Within BLYP, C15b MgCu4Sn (+1.5% axial strain along [110] at fixed cross-section) (remark: doubtful) is found to have an average DOS within approximately ±0.2 eV of the Fermi level of 0.146 states/eV per atom.

Within PBEsol, ordered Sb1.5P0.5As2Ga (No. 160) (remark: doubtful: the cells may differ in a second way, such as a distortion that only some of them made, so their differences needn't come from the stated change) is found to have a calculated density of 5.862 g/cm^3, a mean nearest-neighbour (NN) spacing of 2.592 angstrom, a lattice parameter along the a axis of 4.020 angstrom, a unit-cell parameter c of 50.73 angstrom and an average Sb-site bond length (4 nearest neighbors) of 2.803 angstrom.

Within MACE-MPA-0 (machine-learned potential), BaSrNbZrO6 (No. 47) is found to have a min. optical phonon freq. at Γ (imag. as negative) of -63.66 cm^-1.

Within PBEsol, LaLuSc2O6 (No. 6) is found to have a formation energy of -3.50 eV atom⁻¹.